- AlH3 adsorbed on Al-terminated RuAl(100): detailed balance with unit sticking on rev-vdW-DF2 (remark: this method missed its lab check on binding energies) log10 of the thermal desorption rate constant k_des in s⁻¹ at 200 °C -7.9, log10 of the thermal desorption rate constant k_des in s⁻¹ at 300 °C -3.6, log10 of the thermal desorption rate constant k_des in s⁻¹ at 400 °C -0.6
- Rh(cod)Cp adsorbed on Rh(111), cod: 1,5-cyclooctadiene: detailed balance with unit sticking on optB88-vdW//rev-vdW-DF2 (remark: the same calculation in rev-vdW-DF2 missed its lab check on binding energies) log10 of the thermal desorption rate constant k_des in s⁻¹ at 200 °C 2.0, log10 of the thermal desorption rate constant k_des in s⁻¹ at 300 °C 4.8, log10 of the thermal desorption rate constant k_des in s⁻¹ at 400 °C 6.6
- SiHI₃ adspecies on the Si termination of tetragonal MoSi₂(112): detailed balance with unit sticking on rev-vdW-DF2 (remark: this method missed its lab check on binding energies; a pose with a barely broken bond is lower; some starts fell apart, so it may be short-lived) log10 of the thermal desorption rate constant k_des in s⁻¹ at 200 °C 9.7, log10 of the thermal desorption rate constant k_des in s⁻¹ at 300 °C 11.0, log10 of the thermal desorption rate constant k_des in s⁻¹ at 400 °C 11.8
- HI* on Ru(0001): detailed balance with unit sticking on RPBE//rev-vdW-DF2 (remark: the same calculation in rev-vdW-DF2 missed its lab check on binding energies; some starts fell apart, so it may be short-lived) log10 of the thermal desorption rate constant k_des in s⁻¹ at 200 °C 13.2, log10 of the thermal desorption rate constant k_des in s⁻¹ at 300 °C 13.3, log10 of the thermal desorption rate constant k_des in s⁻¹ at 400 °C 13.5
- SiF(CH₃)₃* on Mo(110): detailed balance with unit sticking on rev-vdW-DF2 (remark: this method missed its lab check on binding energies) log10 of the thermal desorption rate constant k_des in s⁻¹ at 200 °C 10.5, log10 of the thermal desorption rate constant k_des in s⁻¹ at 300 °C 11.4, log10 of the thermal desorption rate constant k_des in s⁻¹ at 400 °C 11.9
- CH₄ on the Si/Ti-terminated C54 TiSi₂(131) surface (a < b < c setting): detailed balance with unit sticking on optB88-vdW//rev-vdW-DF2 (remark: the same calculation in rev-vdW-DF2 missed its lab check on binding energies) log10 of the thermal desorption rate constant k_des in s⁻¹ at 200 °C 9.8, log10 of the thermal desorption rate constant k_des in s⁻¹ at 300 °C 10.4, log10 of the thermal desorption rate constant k_des in s⁻¹ at 400 °C 10.9
- CH3F adsorbed on Al-terminated Al3Ta(110): detailed balance with unit sticking on r²SCAN+rVV10//rev-vdW-DF2 (remark: the same calculation in rev-vdW-DF2 missed its lab check on binding energies) log10 of the thermal desorption rate constant k_des in s⁻¹ at 200 °C 11.7, log10 of the thermal desorption rate constant k_des in s⁻¹ at 300 °C 12.1, log10 of the thermal desorption rate constant k_des in s⁻¹ at 400 °C 12.3
- IrF5 adsorbed on Ir(111): detailed balance with unit sticking on r²SCAN+rVV10//rev-vdW-DF2 (remark: the same calculation in rev-vdW-DF2 missed its lab check on binding energies) log10 of the thermal desorption rate constant k_des in s⁻¹ at 200 °C -26.7, log10 of the thermal desorption rate constant k_des in s⁻¹ at 300 °C -18.9, log10 of the thermal desorption rate constant k_des in s⁻¹ at 400 °C -13.4
- SiFI₃ on Si/Ti-terminated Ti₅Si₃(0001): detailed balance with unit sticking on optB88-vdW//rev-vdW-DF2 (remark: the same calculation in rev-vdW-DF2 missed its lab check on binding energies; some starts fell apart, so it may be short-lived) log10 of the thermal desorption rate constant k_des in s⁻¹ at 200 °C -4.5, log10 of the thermal desorption rate constant k_des in s⁻¹ at 300 °C -1.0, log10 of the thermal desorption rate constant k_des in s⁻¹ at 400 °C 1.5
- CH3C(CH3)O adsorbed on Co(0001): detailed balance with unit sticking on rev-vdW-DF2 (remark: this method missed its lab check on binding energies) log10 of the thermal desorption rate constant k_des in s⁻¹ at 200 °C 9.0, log10 of the thermal desorption rate constant k_des in s⁻¹ at 300 °C 10.6, log10 of the thermal desorption rate constant k_des in s⁻¹ at 400 °C 11.7